Computed values

At the r2SCAN on HSE06 geometries level, Al on Si's site next to Mg on Si's site in 4H-SiC (P63mc) (4H polytype, charge 0, spin 3/2, on the hexagonal site of Si and the quasi-cubic site of Si, about Cs symmetry, nucleus: Al with 4 C at 1.96 to 1.99 Å, part of the defect, 1.96 Å from the atom with the most spin) shows a ²⁷Al nuclear quadrupole coupling constant (NQCC) of 4.45 MHz and an atomic spin population (Voronoi partitioning) of 0.010 electrons.